DFT results

w-GaN:In with In at 33.3% of cation sites, (0001) film, 0% epitaxial strain, one Ga32In16N48 SQS supercell, single-domain state by DFT-r2SCAN (remark: not checked against measurements) -> e33 0.91 C/m², e31 -0.48 C/m², e15 -0.34 C/m², effective e31 of a clamped film -0.75 C/m²
In-Ga-O in the amorphous phase (In:Ga at. ratio 3:1), O atom (neighbours In at 2.12 Å (which has 5 O), In at 2.16 Å (5 O), In at 2.27 Å (5 O), In at 2.34 Å (4 O); 3.14 Å from the defect) at an O vacancy holding one H (charge -1; as H on metal; the missing O was bonded to 4 In; nearest metals Ga at 1.6 Å, In at 2.2 Å, In at 2.3 Å, In at 2.6 Å and In at 3.7 Å) by LAK ΔSCF on r2SCAN geometries (remark: not checked against measurements; a learned potential made the glass; it may ionize in a larger cell; metals trap two of the electrons, and in HSE06 such forms are almost never as stable as charge +1; without the cell's charged background, about 0.2 eV higher per unit of positive charge) -> EB(O 1s) − ⟨EB(O 1s, defect-free film)⟩ 0.07 eV